First-principles data

DFT (r2SCAN) gives GdTiO3Cl (C2/m) a total magnetic moment per atom of 0.00 μ_B/atom.

DFT (r2SCAN) predicts that Ag2CoSc3 (#65) has a total magnetic moment per atom of 0.00 μ_B/atom.

DFT (r2SCAN) gives AlCr5Se8 (#216) a total magnetic moment per atom of 1.21 μ_B/atom.

DFT (r2SCAN) gives NaRa2AmO6 (Fm-3m) a total magnetic moment per atom of 0.00 μ_B/atom.